formula	system	method	remark	result
2H-MoS<sub>2</sub> (P63/mmc) doped on the Mo site to Zr/(Zr + Mo) = 12.5% (2.3×10²¹ cm⁻³)	bulk layered crystal, periodic array of neutral dopants, at the undoped r2SCAN+rVV10 lattice, no spin-orbit coupling	r2SCAN on r2SCAN+rVV10 geometries	not checked against measurements	Fermi level depth below the valence band maximum (undoped host, rigid-band approximation, same hole concentration) 0.880 eV; N(E<sub>F</sub>) of the undoped host with rigid bands at the same hole concentration 1.8e+22 per eV per cm³
F-43m AlAs with [C_As] = 1.4×10²¹ cm⁻³ (6.25% of As sites)	periodic array of neutral dopants, at the undoped r2SCAN lattice, no spin-orbit coupling	TASK on r2SCAN geometries	not checked against measurements	Fermi level depth below the valence band maximum (undoped host, rigid-band approximation, same hole concentration) 0.232 eV; N(E<sub>F</sub>) of the undoped host with rigid bands at the same hole concentration 8.8e+21 per eV per cm³
AlAs:Zn (F-43m, N_Zn = 3.4×10²⁰ cm⁻³, 1.56% of Al sites)	periodic array of neutral dopants, at the undoped r2SCAN lattice, no spin-orbit coupling	TASK on r2SCAN geometries	not checked against measurements	distance of E<sub>F</sub> below the VB edge (undoped host, equal number of holes, jellium countercharge) 0.091 eV
germanium (space group Fd-3m) substitutionally doped with beryllium to 6.8×10²⁰ atoms/cm³ (1.56 atomic percent)	periodic array of neutral dopants, at the undoped r2SCAN lattice, no spin-orbit coupling, conduction band edge taken at L	r2SCAN	not checked against measurements	energy difference between the valence band edge and the Fermi level (E<sub>v</sub> − E<sub>F</sub>) 0.482 eV; height of the conduction-band minimum (CBM) above the Fermi energy 0.891 eV
SiGe:V (F-43m, N_V = 7.3×10²⁰ cm⁻³, 3.12% of Ge sites)	ordered alloy, periodic array of neutral dopants, at the undoped r2SCAN lattice, no spin-orbit coupling	LAK on r2SCAN geometries	not checked against measurements	distance of E<sub>F</sub> below the VB edge (undoped host, equal number of holes, jellium countercharge) 0.289 eV